When a Sn_{Si} center (9-fold site) in rhombohedral ScRh3Si7 (R-3c, no. 167) (1 in every 28 substituted) is calculated with r²SCAN, the cell parameter a is 7.577 angstrom, the c is 19.67 angstrom, the avg. dopant–NN distance (9 neighbors) is 2.708 angstrom and the atomic volume change ΔΩ/Ω_0 is 1.533 %.
We ran HSE on a N_{O} center in cubic BaW4O12 (Im-3m, no. 229) (1 in every 24 substituted) (remark: doubtful) and found that its substitution energy is 3.5 eV.